orthorhombic Nb6AgHg3 (Amm2, no. 38)
functional: DFT-r2SCAN
mean atomic volume: 18.8 Å³ per atom

orthorhombic Ba3SrPd2Ag6Ga8 (Fmm2, no. 42)
functional: DFT-r2SCAN
mean atomic volume: 22.6 Å³ per atom